Calculated properties

* aqueous-phase scission of the Si-C linkage by HF$_2$⁻ in the Si(CH$_3$)(OH)$_2$-CH$_3$ cluster representing an organosilicate low-κ dielectric, 3 further explicit waters, etchant at 1 mol/L, associative path: DLPNO-CCSD(T)/CBS//B3LYP-D4 plus ωB97M-V/SMD solvation (remark: this method missed its lab check) Gibbs free energy barrier at 25 °C (largest rise from the reactants or any preceding minimum) 156.1 kJ/mol, decadic logarithm of the Eyring–Polanyi rate per bond in s⁻¹ at 25 °C with etchant at 1 mol dm⁻³ -14.5
* gaseous Ru(CO)(tBu-dad), name: carbonyl(1,4-di-tert-butyl-1,4-diazabutadiene)ruthenium: ωB97M-V without VV10//ωB97X-D3(BJ) (remark: a ground state's spin is unsure) electric dipole moment 2.36 D
* amorphous In-Ga-Zn oxide (In:Ga:Zn = 1:1:4), metal with a share of the trapped electrons at an O vacancy (charge 0): LAK ΔSCF on r2SCAN geometries (remark: not checked against measurements; a learned potential made the glass) Zn 2p binding energy minus its mean value in the defect-free film (averaged over 22 Zn sites) 0.13 eV, Zn 2p binding energy minus its mean value in the defect-free film (minimum over 22 Zn sites) -0.23 eV, Zn 2p BE shift vs. the defect-free film's Zn mean (highest of 22 sites occupied by Zn) 0.80 eV, 1σ scatter in ΔE$_B$(Zn 2p) over 22 sites where the atom is Zn 0.28 eV
* indium gallium oxide (amorphous, 1 In per 2 Ga), Ga atom (bonded to 4 O; 2.52 Å from the defect) at an O vacancy holding two H (charge +2; as one H on metal and a hydroxyl; the missing O was bonded to 2 Ga; nearest metals Ga at 1.8 Å, Ga at 2.0 Å, Ga at 2.7 Å, In at 3.3 Å and In at 3.5 Å): r²SCAN (remark: not checked against measurements; a learned potential made the glass; without the cell's charged background, about 0.2 eV higher per unit of positive charge; with the core hole its sign may differ) initial-state contribution to the Ga 1s binding energy shift from the average over Ga atoms in the defect-free film -0.02 eV, initial-state chemical shift of the Ga 1s XPS binding energy from the same atom's defect-free value 0.16 eV
* amorphous indium gallium zinc oxide (In:Ga:Zn = 4:2:3 in atomic ratio) with interstitial hydrogen, 168-atom sample no. 5: r2SCAN + transition-state theory (remark: a learned potential made the glass; the activation energy is too high, to judge by measurements) log10 of the defect diffusivity in cm²/s, charge +1, 100 °C -19.4
* TaB$_2$ (space group P6/mmm), vacancy-mediated migration of Mo, on Ta's site, paired with a vacancy of Ta: optB86b-vdW on r2SCAN geometries (remark: not checked against measurements; activation energies built on it missed their lab check) migration barrier within the (001) plane 5.53 eV, upper bound on the 3D migration barrier 8.13 eV, peak energy of the highest impurity–vacancy exchange step, measured from the most strongly bound impurity–vacancy pair 4.89 eV
* initially bare tetragonal SrTiO3(001), SrO-ended, after adsorbing 0.8 HBr per nm², 1.21 nm² cell: r2SCAN+rVV10 mean net atomic charge (Bader) before modification, surface Sr that gains 1 added Br neighbours 1.61 e, avg. Bader partial charge, surface Sr carrying 1 added Br, after modification 1.62 e, mean d(Sr–O) of intact back bonds, pre-modification, surface Sr receiving 1 added Br 2.667 angstrom, post-modification average Sr–O back-bond distance (unbroken bonds) at surface Sr sites with 1 added Br 2.678 angstrom
* O vacancy in amorphous In–Sn–O with a cation ratio In:Sn of 9:1, mean over 4 sites with 3 In + 1 Sn around the O site: HSE06 (remark: a learned potential made the glass; not checked against measurements; the RPA puts such levels lower in energy; some of its traps are shallow in r2SCAN, and may ionise in a larger cell; leaves out sites that trap nothing; at some sites another trap is over 1 eV lower) (0/2+) CTL below the CBM -0.76 eV